First-principles data

Compound, Symmetry, System, measured, Functional, Remark, Surface formation energy [J/m2]
HfWCN, "P3m1, #156", "(11-20) surface plane, 7.4 Å film", -, PBEsol, -, 3.05
CaSiGe, "R3m, #160", "(11-20) surface plane, 5.8 Å film", -, LDA, doubtful: it includes the strain energy of another functional's geometry, 1.03
Cu3Al2, "C2/m, #12", "(001) surface plane, 12.7 Å film", -, PBEsol, -, 1.68
TiWRu2, "P4/mmm, #123", "(110) surface plane, 6.3 Å film", -, PET-OMat-S (machine-learned potential), -, 2.43
rhombohedral Bi, R-3m, "(0001) surface, 11.6 Å film", "Bi (phase not stated): mean surface energy 0.55 J/m² (523 K, approximate value)", PBEsol, -, 0.28
ordered Sn0.5Ge0.5O2, "P-421m, #113", "(100) surface plane, 9.2 Å film", -, rigid-ion Morse (force field), -, 2.04
Li4PH, "I41/a, #88", "(001) surface plane, 9.0 Å film", -, PBEsol, -, 0.73
In2AlSb3, "P3m1, #156", "(11-20) surface plane, 9.1 Å film", -, PET-OMat-S (machine-learned potential), -, 0.38
γ-triphosphorus pentanitride, "Imm2, #44", "(100) surface plane, 5.2 Å film", -, r2SCAN, -, 2.87
CSi4, C2/m, "(110) surface, 4.8 Å film", -, LDA, doubtful: it includes the strain energy of another functional's geometry, 1.19
WAl5, "P6322, #182", "(10-10) surface plane, 4.3 Å film", -, PET-MAD-S 1.6 (machine-learned potential), -, 2.10
Cs2LiCl3, "Cmcm, #63", "(110) surface plane, 4.2 Å film", -, PBE, -, 0.12
SnSi2CGe2, "Imm2, #44", "(010) surface plane, 7.7 Å film", -, vdW-DF-cx, doubtful: it includes the strain energy of another functional's geometry, 1.11
beta-tin(IV) nitride, -, "(0001) surface plane, 3.4 Å film", -, PBE, -, 0.77
ordered TiSi1.5Ge0.5, "C2, #5", "(100) surface plane, 6.4 Å film", -, optB88-vdW, doubtful: it includes the strain energy of another functional's geometry, 1.78
Ga2NAs, "P3m1, #156", "(11-20) surface plane, 7.3 Å film", -, WC, doubtful: it includes the strain energy of another functional's geometry, 0.30